amorphous phase of In-Ga-Zn-O with 1:3:2 cation stoichiometry, O atom (bonded to 2 Ga and 1 Zn; 3.95 Å from the defect) at an O vacancy with one H 3.8 Å away (charge -1; as H on metal; the missing O was bonded to 3 Ga; the metals nearest to the vacant site are Ga at 1.4 Å, In at 2.1 Å, Zn at 2.4 Å, Ga at 3.3 Å and Ga at 3.4 Å)
functional: r2SCAN
remark: not checked against measurements; a learned potential made the glass; metals trap two of the electrons, and in HSE06 such forms are almost never as stable as charge +1; without the cell's charged background, about 0.2 eV higher per unit of positive charge; with the core hole its sign may differ
initial-state O 1s core-level shift (CLS) from the mean O binding energy in the defect-free film: -0.34 eV
O 1s binding energy shift without final-state effects, relative to the same atom in the absence of the defect: -0.61 eV

Si-H bond cleavage in SiH(GeH3)(OH)-H (SiGe cluster model) by aqueous OH⁻, 3 further explicit waters, etchant at 1 mol/L, associative path
functional: r2SCAN-D4/SMD//B3LYP-D4
remark: this method missed its lab check
overall free-energy barrier ΔG‡ (25 °C, largest climb from the reactants or any earlier minimum): 54.4 kJ mol⁻¹
log10 of the reaction rate per bond in 1/s from the Eyring equation at 25 °C with 1 M etchant: 3.3

amorphous Y2O3, one N2 molecule, at one cell's bottleneck, in a ring of 4 Y and 4 O atoms, centred 1.6 Å from the nearest atom of the undisturbed glass, closest contact N to O 2.19 Å
functional: rev-vdW-DF2 on r2SCAN+rVV10 geometries
remark: not checked against measurements; a learned potential made the glass; bonds of the glass change; the gas is partly an ion, which semilocal DFT favours; a lower path may be missing
Ea for permeation (highest transition state on the easiest route through the glass vs. the free gas): 3.30 eV
migration energy Em (deepest site to the peak of the lowest-barrier path across the glass): 2.23 eV

the reaction Ti(N(CH3)2)4* → Ti(N(CH3)2)3* + N(CH3)2* on Si/Ti-terminated C54-TiSi2(131) (axes a < b < c)
functional: harmonic transition-state theory on optB88-vdW//rev-vdW-DF2
remark: the same calculation in rev-vdW-DF2 missed its lab check on barriers; no saddle, as the path falls straight to the products
log10 of the forward rate coefficient in s⁻¹ at 200 °C: 13.0
log10 of the forward rate coefficient in s⁻¹ at 300 °C: 13.1
log10 of the forward rate coefficient in s⁻¹ at 400 °C: 13.1
log10 of the reverse rate constant in s⁻¹ at 300 °C, per site at unit coverages: -4.5
log10 γ at 300 °C, γ = reaction probability per gas-surface collision: 0.0

bare tetragonal SrTiO3(001), SrO-ended, ordered monolayer of the thiol C8H18S (R-SH → RS* + H*, R = octyl, H* on a surface anion), 4.95 molecules per nm², 3 per cell
functional: rev-vdW-DF2
remark: this kind of calculation missed its lab check; such tilts were far too large; protons moved, so the layer isn't quite the equation's product
average chain tilt angle with respect to the surface normal: 31.3 degrees

H interstitial near the amorphous HfO2/amorphous SiO2 interface, 5.5 Å into the amorphous HfO2 from interface 2, bonded to 1 O at charge +2, bonded to 3 Hf at charge -1, Fermi level at the VBM of amorphous HfO2, against H2 molecules
functional: r2SCAN
remark: one site in one model; its depth differs with its charge; not checked against measurements
E_form(q = -1): 3.58 eV

MgO (Fm-3m), Na on Mg's site next to a vacancy of Mg, charge 0, spin 3/2, about Cs symmetry
functional: DD-PBE0 on HSE06 geometries
total spin-up minus spin-down population of the Mg atoms: -0.03 electrons
total spin-up minus spin-down population of the Na atoms: 0.00 electrons
total spin-up minus spin-down population of the O atoms: 3.03 electrons

VN (P-6m2), Bi migration by the vacancy mechanism, on V's site, paired with a vacancy of V
functional: RPBE on r2SCAN geometries
remark: not checked against measurements; a structure wasn't relaxed in its final electronic state; activation energies built on it missed their lab check
in-plane migration barrier, (001) plane: 2.92 eV
upper bound on the 3D migration barrier: 3.04 eV
E_saddle,max (solute hops) − E_min (solute–vacancy pair): 1.52 eV

oxidative attack of H2O2 on the Ga–P bond of the Ga(OH)2(H2O)–PH2 cluster model of GaP in water, 1 further explicit water, etchant at 1 mol/L, multistep oxidation
functional: DLPNO-CCSD(T)/CBS//B3LYP-D4 plus ωB97M-V/SMD solvation
remark: this method missed its lab check; B3LYP-D4 and ωB97M-V disagree, so the saddle may be misplaced; the metal has fewer neighbors than in many solids, so may react far more easily than its film; the metal may hold too few waters; ωB97M-V's barriers on metals are below measured ones
overall free-energy barrier ΔG‡ (25 °C, largest climb from the reactants or any earlier minimum): 85.3 kJ mol⁻¹
log10 of the reaction rate per bond in 1/s from the Eyring equation at 25 °C with 1 M etchant: -2.2

amorphous GaZnO_x (Ga/Zn = 2/1), O atom (bonded to 2 Ga and 1 Zn at 1.83 to 1.98 Å), defect-free, quenched sample 4
functional: HSE06 on r2SCAN geometries
remark: such values missed their lab check; a learned potential made the glass
oxygen-17 quadrupolar coupling C_Q: 5.08 MHz

Al/Ru-terminated RuAl(110) with an adlayer of O atoms, 1.01 nm² cell
functional: rev-vdW-DF2
work function at an adsorbate density of 1.0 nm⁻²: 5.04 eV
layer-averaged Bader charge of the adsorbates at a surface density of 1.0 nm⁻²: -1.18 e
work function at an adsorbate density of 3.9 nm⁻²: 5.42 eV
layer-averaged Bader charge of the adsorbates at a surface density of 3.9 nm⁻²: -1.46 e
work function at an adsorbate density of 5.9 nm⁻²: 5.68 eV
layer-averaged Bader charge of the adsorbates at a surface density of 5.9 nm⁻²: -1.34 e

gas-phase dissociation Y(OH)(OEt)2 → Y(OH)(OEt) + OEt
functional: CCSD(T)//ωB97X-D3(BJ)
remark: not checked against measurements; a structure keeps a stray imaginary mode
BDE(0 K): 4.83 eV

gas-phase ion-pair formation e⁻ + SbMe2Ph → SbMe2⁺ + Ph⁻ + e⁻
functional: CCSD(T)//ωB97X-D3(BJ)
remark: not checked against measurements
thermochemical threshold at 0 K: 9.38 eV

inward diffusion of N at the Al-terminated Al3Ti(110) surface, 1.4 N atoms/nm², from its most stable site on the surface to that up to 2.15 Å deep
functional: BEEF-vdW on rescaled rev-vdW-DF2 geometries
remark: not checked against measurements
Ea (overall, without ZPE): 1.15 eV

Al vacancy close to the Al0.25Ga0.75N(0001)/Al2O3 interface, 6.0 Å into the Al0.25Ga0.75N from interface 1, the Ga face, (0001), of Al0.25Ga0.75N against Al2O3, at a site bonded to 4 N
functional: HISS
remark: one site in one model; the defect moves or rebonds away from this site; a broken-symmetry spin state; the same calculation in HSE06 missed its lab check
effective correlation energy U_eff at charge state +2: -0.43 eV
effective correlation energy U_eff at charge state +1: 0.62 eV

cubic SiC (F-43m, cubic), in shear on (110) along [001], other stresses relaxed
functional: r2SCAN
E_strain at shear strain γ = 1.4%: 1.7 meV atom⁻¹
E_strain at shear strain γ = 3.5%: 10.4 meV atom⁻¹
E_strain at shear strain γ = 7%: 41.4 meV atom⁻¹
E_strain at shear strain γ = 10.5%: 93.0 meV atom⁻¹
E_strain at shear strain γ = 14%: 164.6 meV atom⁻¹
E_strain at shear strain γ = 17.5%: 255.7 meV atom⁻¹